First-principles data

Compound & Space group & Functional & Volume [Å³ per atom] \\
\hline
TlInBr$_2$ & Fm$\bar{3}$m & r2SCAN+rVV10 & 30.5 \\